Task: estimate the r2SCAN+rVV10 result for the band of the antisymmetric deformation of CH3 bonded to C (mixed with the antisymmetric deformation of CH3 bonded to N; scissor of CH2 bonded to C and N; 5 modes per cell) at the reacting site before the step (O)2Hf(NEtMe)2* + H2O → (O)2Hf(NEtMe)(OH)* + HNEtMe (earlier: Hf(NEtMe)4 binds at O-H and loses NEtMe as HNEtMe, then the grafted group loses NEtMe as HNEtMe to another O-H) on amorphous SiO2 surface with 4.1 OH groups per nm² (supercell cross-section 1.5 nm²) (remark: one small patch, and a learned potential made the glass).
Answer: share of the named motion in the band 53 %

Task: estimate the hybrid DFT (HSE06) result for calcium at the hafnium position complexed with sulfur at the oxygen position (Ca_Hf–S_O) in monoclinic HfO2 in P2_1/c, monoclinic (q = -1, S = 1/2, 3-fold coordinated O site with a mean Hf–O distance of 2.08 Å, approximate C1 symmetry) (remark: this charge is never the stable one).
Answer: net spin on all the Ca atoms 0.02 electrons, net spin on all the Hf atoms 0.00 electrons, net spin on all the O atoms 0.40 electrons and net spin on all the S atoms 0.58 electrons